Task: estimate the DFT (PBEsol) result for a freestanding sheet of Se2W.
Answer: electron affinity 3.47 eV

Q: What does optB86b-vdW give for a sheet of MnFeP2Se6 (on the lattice of MnFeP2S6)?
A: The electron affinity is 4.12 eV.

Q: What does r2SCAN meta-GGA give for a freestanding sheet of Bi2GeTe4 (remark: doubtful)?
A: The electron affinity is 4.62 eV.

Q: What does DFT (PBE) give for a sheet of GeInSbTe4 (remark: doubtful)?
A: The electron affinity is 5.02 eV.

Task: estimate the WC result for a freestanding sheet of BiGeSbSe4.
Answer: electron affinity 4.83 eV

Q: What does HSE06@PBE give for a sheet of InSe?
A: The electron affinity is 4.04 eV.

Task: estimate the rSCAN result for a freestanding sheet of PtSe8SnZr2.
Answer: electron affinity 5.35 eV

Q: What does PBEsol+D3(BJ) give for a freestanding sheet of MoSTe (remark: doubtful)?
A: The electron affinity is 4.78 eV.

Task: estimate the DFT (PBEsol) result for a freestanding sheet of MgO3Ti.
Answer: electron affinity 1.65 eV

Q: What does MS2 give for a freestanding sheet of OSn?
A: The electron affinity is 2.50 eV.

Task: estimate the DFT (PBEsol) result for a freestanding sheet of HfO4Zr.
Answer: electron affinity 3.36 eV

Q: What does r2SCAN meta-GGA give for a freestanding sheet of BaSb2Te4?
A: The electron affinity is 4.39 eV.

Q: What does revPBE give for a freestanding sheet of Bi2InSb3Se9 (remark: doubtful)?
A: The electron affinity is 4.53 eV.

Q: What does DFT (PBEsol) give for a sheet of CrMoO6 (-1% biaxial strain in its plane) (remark: doubtful)?
A: The electron affinity is 7.36 eV.

Task: estimate the DFT (PBE) result for a freestanding sheet of GeSSe (on the lattice of SnSSe) (remark: doubtful).
Answer: electron affinity 6.24 eV

Task: estimate the DFT (PBEsol) result for a freestanding sheet of PtS4Sn (+3% uniaxial strain along a shortest lattice vector).
Answer: electron affinity 4.92 eV